First-principles data

formula & case & method & remark & segregation energy from a substitutional site in bulk Cu (negative if bound) [eV] \\
\hline
Zn-doped Σ7(111) twist grain boundary in fcc Cu & Cu substitutional site, 1.0 Å off the boundary plane, 1 solute/1.16 nm² & r2SCAN meta-GGA & this method missed its lab check & -0.05 \\